DFT results

We ran HSE on BaGa2GeO6 (space group No. 148) (R-3 chemical order, 33% hetero-pairs) and found that its cell volume per atom is 14 Å³ per atom.

We ran PET-OMat-S (machine-learned potential) on AuPbBi (space group No. 156) (under biaxial strain of +2% in the (0001) plane) and found that its cell volume per atom is 31 Å³ per atom.

We ran GGA-PBEsol on FePd2PtNi4 (space group No. 6) (remark: doubtful: it relaxed to a cell whose proportions differ from the given one's by over 8%) and found that its cell volume per atom is 12 Å³ per atom.

When In5Ga2NSb6 (space group No. 160) is calculated with r²SCAN, the cell volume per atom is 31 Å³ per atom.

When Sc2OS2 (space group No. 129) (under biaxial strain of +3.6% in the (001) plane) is calculated with TM, the cell volume per atom is 18 Å³ per atom.

We ran MACE-MPA-0 (machine-learned potential) on Ga3B2SbN3As3 (space group No. 157) and found that its cell volume per atom is 15 Å³ per atom.

When NiCo3Si8 (space group No. 65) (under biaxial strain of -1.6% in the (001) plane) is calculated with PET-OMAD-S (machine-learned potential), the cell volume per atom is 12 Å³ per atom.

When sodium hexafluorotantalate (NaTaF6) (space group No. 166) is calculated with HSE, the cell volume per atom is 17 Å³ per atom.